Simulation summary

According to r2SCAN, an O atom (bonded to 2 Ga and 1 Zn; 3.85 Å from the defect) at interstitial H (charge -1; as a hydroxyl; nearest metals Ga at 2.4 Å, In at 2.6 Å, In at 2.7 Å, Ga at 2.7 Å and Ga at 2.9 Å) in amorphous InGaZnO4 of low density (5.53 g/cm³) (remark: not checked against measurements; a learned potential made the glass; metals trap two of the electrons, and in HSE06 such forms are almost never as stable as charge +1; without the cell's charged background, about 0.2 eV higher per unit of positive charge; with the core hole its sign may differ) has an initial-state O 1s core-level binding energy shift relative to the O average in the defect-free film of 0.50 eV and an initial-state chemical shift of the O 1s XPS binding energy from the same atom's defect-free value of -0.02 eV.